DFT results

monoclinic NiPdSi$_2$ (space group P2$_1$) (ε$_{biax}$ = +4.5% in the (100) plane) was studied in r²SCAN (remark: doubtful), where its shortest distance from Pd to its first shell of neighbours equals 2.399 Å and its longest distance from Pd to its first shell of neighbours equals 3.521 Å.